DFT results

triclinic Hf3In4O12 (No. 2) | DFT-r2SCAN | ΔE_f -2.7 eV per atom
hexagonal AuKTe (No. 194), (11-23) surface plane | DFT-r2SCAN | surface energy γ 0.2 J/m2
triclinic Sb3AsS4Br4 (No. 1) | r2SCAN+rVV10 | theoretical electronic band gap 2.0 eV
monoclinic V3LaO9 (No. 11) | DFT-r2SCAN | magnetic moment 0.0 μB/atom